Simulation summary

1. amorphous InGaZnO4, Ga atom (bonded to 5 O; 3.84 Å from the defect) at an O vacancy holding one H (charge +1; as H on metal; the missing O was bonded to 3 In and 1 Zn; nearest metals Zn at 1.8 Å, In at 2.1 Å, In at 2.4 Å, In at 2.5 Å and Ga at 3.6 Å): HSE06 on r2SCAN geometries (remark: such values missed their lab check; a learned potential made the glass; the sign means little, as η is near 1) C_Q(⁷¹Ga) 15.6 MHz